Computed values

When ferroelectric orthorhombic HfO2 (110) contacted by hexagonal Zn (10-10) is calculated with r2SCAN+rVV10 with HSE06 band edges (remark: this method failed a lab check: a barrier's change between two metals on one substrate), the n-SBH is 2.01 eV and the p-SBH is 4.03 eV.